First-principles data

[r2SCAN with HSE06's shift] amorphous silicon boron phosphorus oxide (Si0.58B0.32P0.1O1.89) (remark: a learned potential made the glass): computed Tauc band gap = 7.28 eV, n at 633 nm = 1.458
[r2SCAN with HSE06's shift] amorphous bismuth zirconium tantalum oxide (Bi0.5Zr0.4Ta0.1O1.8) (remark: a learned potential made the glass): computed Tauc band gap = 3.66 eV, n at 633 nm = 2.268
[r2SCAN with HSE06's shift] amorphous Ge35S50Te15 (remark: a learned potential made the glass; this method failed a lab check: Tauc gap, between like materials): computed Tauc band gap = 1.54 eV
[r2SCAN with HSE06's shift] a-Se-As-Sb (27 at.% As and 20 at.% Sb, balance Se) (remark: a learned potential made the glass; this method failed a lab check: Tauc gap, between like materials): computed Tauc band gap = 1.29 eV